Simulation summary

Sb at the Σ13 (431)[-111] symmetric tilt grain boundary in bcc Mo, substituting on the most open Mo site, one solute atom per 1.01 nm² | r2SCAN meta-GGA (remark: this method missed its lab check) | energy change on moving the solute from a substitutional site in bulk Mo to the segregation site: -0.77 eV